{"formula": "R-type 2L-WS2 in a sliding-induced stacking transition from AbA BcB to AbA CaC", "case": "+4% equibiaxial strain, bottom-up stacking notation, uppercase anions", "xc": "DFT-LDA", "remark": "not checked against measurements; the LDA lacks long-range dispersion", "interlayer binding energy per unit area [meV/Å^2]": 12.63}
{"formula": "R-type 2L-WSe2 in a sliding-induced stacking transition from AbA BcB to AbA CaC", "case": "+4% equibiaxial strain, bottom-up stacking notation, uppercase anions", "xc": "optB86b-vdW", "remark": "not checked against measurements; sensitive to the choice of valence shells", "interlayer binding energy per unit area [meV/Å^2]": 24.10, "interlayer slip barrier [meV per unit cell]": 18.80, "E_barrier/A for interlayer sliding [meV/Å^2]": 1.847, "interlayer shear strength [MPa]": 473}
{"formula": "5-layer stack of MoS2 in AbA CaC AcA CaC AcA stacking", "case": "anion positions in capital letters, lowest atomic plane first", "xc": "DFT-LDA", "remark": "not checked against measurements; the LDA lacks long-range dispersion", "per-interface interlayer cohesive energy [meV/Å^2]": 12.79}
{"formula": "a 5-layer stack of BN in Ab Ca Ac Ca Ab stacking", "case": "sites lettered from the bottom, anions in capitals", "xc": "r2SCAN+rVV10", "remark": "not checked against measurements", "per-interface interlayer cohesive energy [meV/Å^2]": 21.46, "electrostatic potential of the top vacuum region relative to the bottom one [mV]": 0.0, "2D sheet polarization normal to the plane (positive toward the top) [pC/m]": 0.000}